Computed values

Calculations on the (111) surface of L12 Pt₃Ag (thickness t = 6.8 Å) with RPBE yield a work function Φ of 5.2 eV. With DFT (PBE), we obtain for the (111) surface of cubic NiSi₂ [Fm3̄m] (thickness t = 6.2 Å) a work function Φ of 4.5 eV. As measured, NiSi2 (Fm-3m) has a work function of 5.03 eV. Calculations on the (100) surface of rutile VO2 [P42/mnm] (6.9 Å film) with DFT (LDA) (remark: doubtful) yield a work function Φ of 5.9 eV. When VO2 (P21/c) is measured, the work function is 4.81 eV. Calculations on the (110) surface of rock-salt LaSe (thickness t = 4.3 Å) with r2SCAN+D3(BJ) yield a work function Φ of 2.5 eV. Calculations on the (101̄0) surface of rhombohedral IrMo [R3̄m] (thickness t = 4.7 Å) with DFT (PBEsol) yield a work function Φ of 4.9 eV. With PBE+D3(BJ), we obtain for a sheet of HfTe2 [P-3m1] (3 layers) a work function Φ of 4.7 eV. Calculations on the (112̄0) surface of hexagonal VTaN₂ [P6̄m2] (thickness t = 4.3 Å) with DFT (PBEsol) yield a work function Φ of 4.2 eV. Calculations on the (101̄0) surface of hexagonal ZrTa₂N₃ [P6̄2m] (thickness t = 18.3 Å) with DFT (r2SCAN) yield a work function Φ of 4.8 eV. Calculations on the (010) surface of orthorhombic AlCu₂Ti₃ [Pmmn] (thickness t = 8.3 Å) with DFT (LDA) yield a work function Φ of 4.4 eV. Calculations on a (110)-oriented film of PbAuY (approx. thickness 10 Å, Hg instead of the outermost Au) with optB86b-vdW yield a work function Φ of 4.4 eV. With r2SCAN+D3(BJ)-ATM, we obtain for the (112̄0) surface of rhombohedral ordered Ga₀.₁₂₅Al₀.₈₇₅ [R3̄m] (thickness t = 5.5 Å) a work function Φ of 4.3 eV. Calculations on the (0001) surface of C40 WSi₂ (thickness t = 11.0 Å) with DFT (PBEsol) yield a work function Φ of 4.4 eV. Experimentally, WSi2 (I4/mmm) has a work function of 4.7 eV (approximate mid-value of reported values).